DFT results

With HSE06, we obtain for beta-gallium oxide (octahedral Ga site) an interatomic distance r between Ga and its 5th–6th closest O atoms of 2.08 Å and a Ga–O stretching force constant for the 5th to 6th nearest O atoms of 0.8 eV/Å².